First-principles data

r²SCAN run on WMoO6 in Pc finished: enthalpy of formation = -2.19 eV atom⁻¹
r2SCAN+D4 run on β-gallium germanium telluride finished: enthalpy of formation = -0.28 eV atom⁻¹